Calculated properties

hexagonal MoS2Se2V (P-6m2), at 4.5 GPa by LDA → N(E) within ~0.2 eV of EF 0.540 states/eV per atom, max. atomic spin moment ms 0.000 μB, DOS spin polarization near EF -6.34 %